Calculated properties

[r2SCAN+D3(BJ)] CaAgSCl (space group R-3m): min. optical phonon freq. at Γ (imag. as negative) = 54.64 1/cm
[hybrid DFT (HSE06)] LiIrS2 (space group R-3m): min. optical phonon freq. at Γ (imag. as negative) = 35.67 1/cm